Computed values

We ran r²SCAN+rVV10 on Y₂ScSb₂ in #127 and found that its states at Fermi level with spin-orbit coupling is 0.55 per eV per atom. When Rh₃PuO₆ in #65 is calculated with r2SCAN, the states at Fermi level with spin-orbit coupling is 0.47 per eV per atom.